DFT results

compound	symmetry	method	n(Yb 5d) per atom summed over filled states	normalized first moment of the occupied Yb 5d projected density of states about the VBM [eV]	n(Yb 4f) per atom summed over filled states	normalized first moment of the occupied Yb 4f projected density of states about the VBM [eV]	n(Sc 3d) per atom summed over filled states	normalized first moment of the occupied Sc 3d projected density of states about the VBM [eV]
cubic Yb2ScNbO6	Fm-3m, no. 225	r2SCAN	0.7	-5.69	13.9	-0.06	1.3	-6.05